VIr2 (I4_1/amd)
functional: LDA
electronic DOS in a window of about ±0.4 eV centered on the Fermi energy: 0.889 states/eV per atom
largest atomic spin magnetic moment: 0.000 μB

ScZrGa4 (Imm2)
functional: PET-OMAD-S (machine-learned potential)
lowest zone-center optical phonon frequency (negative if imaginary): 94.49 cm⁻¹

Pb3CdS4 (Imm2)
functional: PBEsol
remark: without LO-TO splitting
highest optical phonon frequency at Γ: 254 cm⁻¹

Al2S3 (C2/m), neutral Al vacancy (6-fold site), 60-atom cell, Al-rich
functional: MACE-MPA-0+D3(BJ) (machine-learned potential)
defect formation enthalpy ΔHf: 4.74 eV

IrRhAl4 (C2/m)
functional: vdW-DF3-opt2
calculated bandgap energy: 0.00 eV

Hf2TaSe4Te2 (P3m1), neutral Se vacancy (site 2 of 4), periodic cell with 36 atoms
functional: HSE06+D3(BJ)
electronic DOS in a window of about ±0.4 eV centered on the Fermi energy: 0.326 states/eV per atom

CaZnGe (P6_3/mmc), (11-20) face, 8.5 Å thick film
functional: HSE06
remark: doubtful: it includes the strain energy of another functional's geometry
surface energy σ: 1.06 J m⁻²

W2FeB2 (P4/mbm)
functional: r2SCAN
electronic DOS in a window of about ±0.4 eV centered on the Fermi energy: 0.409 states/eV per atom
spin polarization P close to the Fermi level: -8.10 %
largest atomic spin magnetic moment: 1.986 μB